Computed values

[revPBE+D3(BJ)] orthorhombic AlGa3N2As2 in Fmm2, no. 42: enthalpy of mixing ΔH_mix from the P-4m2 end members Ga2NAs and Al2NAs = -3.106 meV atom⁻¹